Simulation summary

| crystal | symmetry | case | theory | remark | result | lab value |
|---|---|---|---|---|---|---|
| B2 ScRh | Pm-3m, No. 221 | - | DFT (r2SCAN) | - | bulk modulus 151 GPa | - |
| Ta$_{4}$W intermetallic | I4/m, No. 87 | (231) facet | DFT-PBEsol | - | surface energy 3.0 J/m2 | - |
| platinum indium selenide (Pt$_{2}$InSe$_{3}$) | P-3m1, No. 164 | - | r²SCAN+rVV10 | - | density 9.73 g/cm³; energy above competing phases 8 meV/atom; cohesive energy 4.34 eV/atom; states at Fermi level 0.26 per eV per atom | - |
| yttrium tantalum oxide (YTa$_{3}$O$_{9}$) | P2$_{1}$/m, No. 11 | temperature: 300, mass of: Y, mass: 10.0 | Boltzmann equation in r²SCAN, with Y's mass set to 10 | - | mean lattice thermal conductivity at 300 K by the Boltzmann equation in r2SCAN, with one element's mass changed 7.26 W/(m K); lattice thermal conductivity in its best direction at 300 K by the Boltzmann equation in r2SCAN, with one element's mass changed 11.35 W/(m K); lattice thermal conductivity in its worst direction at 300 K by the Boltzmann equation in r2SCAN, with one element's mass changed 4.38 W/(m K); ratio of the best direction's lattice thermal conductivity to the worst's at 300 K by the Boltzmann equation in r2SCAN, with one element's mass changed 2.59; mean lattice thermal conductivity with one isotope of each element at 300 K by the Boltzmann equation in r2SCAN, with one element's mass changed 7.26 W/(m K); mean width of the phonons, as a share of their frequency, at 300 K by the Boltzmann equation in r2SCAN, with one element's mass changed 2.17 % | - |
| mercury tin sulfide (HgSnS$_{3}$) | P2$_{1}$/m, No. 11 | - | hybrid DFT (HSE06) | or more | hole mass in HSE06, in the heaviest direction 50 mₑ | - |
| barium chromium oxide (BaCr$_{2}$O$_{7}$) | C2/c, No. 15 | (100) facet, non-spin-polarized | r²SCAN+U | perhaps lowered by a distortion | surface energy 0.3 J/m2 | - |
| CuAlTe2 | I-42d | temperature: 300 | Boltzmann equation in PET-MAD, on a structure that the potential relaxed and DFT didn't | - | mean lattice thermal conductivity at 300 K by the Boltzmann equation in a learned potential 10.54 W/(m K); lattice thermal conductivity in its best direction at 300 K by the Boltzmann equation in a learned potential 10.73 W/(m K); lattice thermal conductivity in its worst direction at 300 K by the Boltzmann equation in a learned potential 10.16 W/(m K); ratio of the best direction's lattice thermal conductivity to the worst's at 300 K by the Boltzmann equation in a learned potential 1.06; mean lattice thermal conductivity with one isotope of each element at 300 K by the Boltzmann equation in a learned potential 10.77 W/(m K); mean width of the phonons, as a share of their frequency, at 300 K by the Boltzmann equation in a learned potential 0.95 % | thermal conductivity = 0.032 W/(cm K), or 3.2 W/(m K) (chalcopyrite) |
| Sc2BiSe | I41/amd | - | DFT (r2SCAN) | - | ratio of the second-greatest to the greatest of the three principal plasma energies 1; share of sunlight that a flat surface absorbs 58 %; transmittance of daylight through a film 10 nm thick 37 %; plasmonic quality −ε1/ε2 at 633 nm 0.00; reflectance at 633 nm 36 %; contrast of the reflectance between polarisations at 633 nm 1 points | - |
| zinc-blende BePo | F-43m, No. 216 | - | DD-r²SCANH with spin-orbit coupling | - | excess of the least direct gap over the band gap by DD-r2SCANH 0.25 eV | - |
| zinc gallium aluminum sulfide (ZnGaAlS$_{4}$) | I-4, No. 82 | - | DFT (r2SCAN) | - | computed band gap 3.5 eV | - |
| TiV2O6 | P42/mnm | - | r²SCAN+U | - | largest atomic moment 0.83 μB; magnetisation 0.26 T; lead of parallel spins over the best other order 5 meV per magnetic atom | - |
| Cu$_{2}$BeGeTe$_{4}$ | I-4, No. 82 | (213) facet | r²SCAN+rVV10 | may be polar | surface energy 0.6 J/m2 | - |
| Mg5Pd2In4 | P21/c | - | DFT (r2SCAN) | - | redness a* less yellowness b* -2.2 | - |
| Sm | Fm-3m, No. 225 | - | DFT (r2SCAN) | - | density 7.37 g/cm³; states at Fermi level 1.24 per eV per atom | Sm (α-Sm (rhombohedral), R-3m): density = 7.536 g/cm³ (298 K) |
| CsCl-type CoAl | - | (210) facet | r²SCAN+rVV10 | - | work function 4.4 eV | - |
| cubic pyrochlore Y$_{2}$Ge$_{2}$O$_{7}$ | - | - | a learned potential, harmonic, on a structure that the potential relaxed and DFT didn't | - | lowest optical phonon at Γ (negative if imaginary) by a learned potential 96 cm⁻¹; highest phonon at Γ without the LO shift by a learned potential 781 cm⁻¹; lowest phonon among the waves that double the cell (negative if imaginary) by a learned potential 98 cm⁻¹; most imaginary phonon (negative, or 0 if there is none) by a learned potential 0 cm⁻¹; top of the phonon spectrum by a learned potential 807 cm⁻¹; mean phonon frequency by a learned potential 401 cm⁻¹ | - |
| lanthanum ruthenium silicide (LaRu$_{2}$Si$_{2}$) | I4/mmm, No. 139 | - | DFT (r2SCAN) | - | density 7.39 g/cm³; energy above competing phases -106 meV/atom; cohesive energy 6.11 eV/atom; states at Fermi level 0.37 per eV per atom | - |
| Y$_{3}$O$_{4}$Cl | Cmcm, No. 63 | - | DFT (r2SCAN) | - | shear modulus 32 GPa; Young's modulus 87 GPa | - |
| SbSe$_{2}$ | C2/m, No. 12 | - | r²SCAN+rVV10 | - | density 5.64 g/cm³; energy above competing phases -2 meV/atom; cohesive energy 2.98 eV/atom | - |
| TmZr2Sn | Cmcm | - | PBEsol with the coupling to phonons | - | Sommerfeld coefficient γ 6.43 mJ/(mol K²) | - |
| Sc$_{4}$CoZn$_{3}$ intermetallic | P4/mmm, No. 123 | - | Meep, on r²SCAN | - | wire-grid extinction ratio at 193 nm 17.9 dB; wire-grid transmittance at 193 nm 31 % | - |
| SiTeS | P2$_{1}$/c, No. 14 | - | hybrid DFT (HSE06) | - | computed least direct gap 2.38 eV | - |
| Ag$_{2}$HgGeTeS$_{3}$ | Cm, No. 8 | (010) facet | r²SCAN+rVV10 | - | surface energy 0.5 J/m2 | - |
| YMg3Ga2 | P6/mmm | - | r²SCAN, from the Fermi surface | - | mean plasma frequency 5.13 eV | - |
| MgZnSeS | P3m1 | (11-20) surface | r²SCAN+rVV10 | - | ionization potential 6.2 eV | - |
| TaSb$_{3}$O$_{8}$ | P-1, No. 2 | - | DFT (r2SCAN) | - | formation energy -2.0 eV/atom | - |
| potassium thallium gadolinium iodide (K$_{2}$TlGdI$_{6}$) | R3, No. 146 | - | r²SCAN+rVV10, with HSE06's ε∞ | - | largest coupling of a longitudinal thickness vibration 0.6 %; largest harvesting figure e31,f²/ε 0.2 GPa | - |
| Cu2ZnSiSe3S | P1 | temperature: 900, bands: hse06, carriers: holes, doping: 19 | strained cells' stresses (r²SCAN) | - | longitudinal modulus, as AMSET was given it 119 GPa | - |
| barium lanthanum oxide (BaLa$_{2}$O$_{2}$) | I4/mmm, No. 139 | wavelength: 555, thickness: 200 | DFT-PBEsol | - | least plasma energy over polarisations 2.11 eV; ratio of the second-greatest to the greatest of the three principal plasma energies 0.97; reflectance at 555 nm 33 %; plasmonic quality −ε1/ε2 at 555 nm 0.25; lightness L* 64.7; redness a* 8 | - |
| magnesium gallium fluoride (MgGaF$_{5}$) | C2/c, No. 15 | (10-2) facet | DFT (r2SCAN) | perhaps lowered by a distortion | surface energy 0.5 J/m2 | - |
| Y$_{4}$TeS$_{2}$ | R-3m, No. 166 | (10-14) facet | r²SCAN+rVV10 | - | work function 3.0 eV | - |
| Pb2TeS | R-3m | temperature: 600, bands: hse06 | Boltzmann transport with scattering in proportion to the density of states (r²SCAN's bands fitted to HSE06's, with spin-orbit coupling) | - | Seebeck coefficient without doping at 600 K, with scattering in proportion to the density of states 57 μV/K | - |